Computed values

Within r2SCAN, the Ca-vacancy pair (Ca_{Ga}–v_{Ga}) in wurtzite gallium(III) nitride (#186) (net spin moment: 0 μB for charge 0, 1 μB for charge -1) (remark: this method missed its lab check) is found to have a (1-/0) thermodynamic transition level above the valence band edge of 1.15 eV and a (1-/0) thermodynamic transition level below the conduction band edge of 1.21 eV.

Rh on Hf's site in HfZrO4 (P21) (an ordered alloy) was studied in r²SCAN with HSE06 band edges (remark: not converged with the cell's size; less sure for a partly filled d or f shell; a charge may not be stable; the carriers may be the host's own; the host's gap may be too narrow), where its (2+/3+) thermodynamic transition level above the valence band edge equals 0.02 eV and its (2+/3+) thermodynamic transition level below the conduction band edge equals 5.69 eV.

Within HSE06, the S-Te pair (S_{Si}–Te_{Si}) in diamond cubic elemental silicon (#227) (ground-state structure at each charge state q) is found to have a (0/1+) thermodynamic transition level above the valence band edge of 1.07 eV, a rate of change with pressure of ET − EV for the (+1/0) level of -12 meV/GPa and a rate of change with pressure of EC − ET for the (+1/0) level of -6 meV/GPa.

Within HISS, Mo replacing Si in 3C-carborundum (#216) (net spin moment: 0 μB for charge +2, 1 μB for charge +1) (remark: this method missed its lab check) is found to have a (1+/2+) thermodynamic transition level above the valence band edge of 0.67 eV and a (1+/2+) thermodynamic transition level below the conduction band edge of 2.08 eV.

Within HSE06, an interstitial Cu atom in zircon-type hafnium orthosilicate (remark: a lower state may be missing; the carriers may be the host's own; less sure for a partly filled d or f shell; the host's gap may be too narrow; this method missed its lab check) is found to have a (1+/2+) thermodynamic transition level above the valence band edge of 2.15 eV, a (1+/2+) thermodynamic transition level below the conduction band edge of 5.10 eV, a (1-/1+) thermodynamic transition level above the valence band edge of 5.80 eV and a (1-/1+) thermodynamic transition level below the conduction band edge of 1.45 eV.

Al on Si's site next to C on Si's site in α-quartz SiO2 (P3221) (net spin 2 μB at charge +1 and 1 μB at charge 0) was studied in HISS (remark: this method missed its lab check), where its (0/1+) thermodynamic transition level above the valence band edge equals 1.03 eV and its (0/1+) thermodynamic transition level below the conduction band edge equals 7.95 eV.

Within DD-r²SCAN, an interstitial Mo atom in alpha-aluminium oxide (net spin moment: 1 μB for charge -1, 0 μB for charge -2) (remark: one charge is never the lowest (negative U)) is found to have a (2-/1-) thermodynamic transition level above the valence band edge of 7.95 eV and a (2-/1-) thermodynamic transition level below the conduction band edge of 2.20 eV.

Within r2SCAN, the C-Ge pair (C_{Si}–Ge_{Si}) in β-trisilicon tetranitride (#176) (ground-state structure at each charge state q) (remark: not checked against measurements) is found to have a (2-/1-) thermodynamic transition level above the valence band edge of 3.61 eV, a rate of change with pressure of ET − EV for the (-1/-2) level of 16 meV/GPa and a rate of change with pressure of EC − ET for the (-1/-2) level of -2 meV/GPa.

Within HSE06, Na replacing Ga in ordered Ga0.75Al0.25P (#215) (alloy with ordered site occupancies) is found to have a (1-/0) thermodynamic transition level above the valence band edge of 0.45 eV, a (1-/0) thermodynamic transition level below the conduction band edge of 1.84 eV, a (2-/1-) thermodynamic transition level above the valence band edge of 0.78 eV and a (2-/1-) thermodynamic transition level below the conduction band edge of 1.51 eV.